- trigonal IrRuSrO6 in P312: optB88-vdW formation energy from the elements -1.7 eV/atom
- KSeAsS in Cc: AM05 formation energy from the elements -0.6 eV/atom